hydrogen-terminated silicon (111) surface (one H per topmost atom) after uptake of 0.9 HF per square nanometer, recoil ejection of F from the surface, PKA: outermost F with 1 F–Si bond to the surface, E_PKA = 6.616 eV, direction: outward normal, cell: 1.15 nm², temperature: 0 K, one trajectory by r2SCAN molecular dynamics => out-of-plane kinetic energy of the fluorine atom at 6.88 fs 5.02 eV, out-of-plane kinetic energy of the fluorine atom at 15.16 fs 3.21 eV, out-of-plane kinetic energy of the fluorine atom at 24.16 fs 2.08 eV, out-of-plane kinetic energy of the fluorine atom at 36.16 fs 1.39 eV, out-of-plane kinetic energy of the fluorine atom at 51.16 fs 1.00 eV, out-of-plane kinetic energy of the fluorine atom at 67.66 fs 0.81 eV